When an In atom (bonded to 5 O; to 6 O without the defect; 2.32 Å from the defect) at an O vacancy (charge +2; the missing O was bonded to 3 In and 1 Ga; nearest metals Ga at 2.2 Å, In at 2.2 Å, In at 2.3 Å, In at 2.6 Å and Ga at 3.4 Å) in amorphous InGaZnO4 is calculated with r²SCAN (remark: such values missed their lab check, which had only other elements; a learned potential made the glass), the indium-115 quadrupolar coupling C_Q is -194 MHz and the quadrupolar asymmetry parameter ηQ is 0.84.